We ran PET-OMAD-S (machine-learned potential) on Ga3Al2AsNP3 (C2221) and found that its average volume per atom is 18 Å^3/atom.
We ran MACE-MPA-0 (machine-learned potential) on Pt4LaSi (Cmmm, orthorhombic) and found that its average volume per atom is 18 Å^3/atom.
When Ga3Nb2Hf (P2/m, monoclinic) is calculated with DFT-PBEsol, the average volume per atom is 17 Å^3/atom.
When Ti6In2N (P-3m1) is calculated with DFT-r2SCAN, the average volume per atom is 16 Å^3/atom.